formula, system, functional, remark, result
hydroxylated m-HfO₂(1̄11) with 2.3 terminal and 2.3 bridging OH groups per nm², "reaction O-H* + SiMe3(OMe) → O-SiMe3* + MeOH (first ligand exchange), slab model with a 1.31 nm² lateral cell", HSE06-D3(BJ)//r2SCAN+rVV10, not checked against measurements, "reactant adsorption energy (negative if bound) -1.41 eV; reaction energy ΔE, separated reactants → separated products -0.16 eV; reaction energy ΔE, separated reactants → separated products, at the most favorable site found -0.70 eV; reaction energy to the adsorbed product state, referenced to the separated reactants, before desorption -1.25 eV; E_des of the gaseous product 1.09 eV"
α-cristobalite SiO2(101) with 4.9 Si-CH3 per nm², "etch step (*O)3Si(CH3) + H2O(g) → (*O)2Si(CH3)(OH) + *OH (H2O breaking the Si-O back bond), simulation box with 1.63 nm² in-plane area", rev-vdW-DF2//r2SCAN+rVV10, not checked against measurements, E_ads of the reactant (negative if bound) -0.33 eV; E(product) − E(separated reactants) 1.10 eV; relative energy of the product at the best site found (separated reactants as zero) -0.02 eV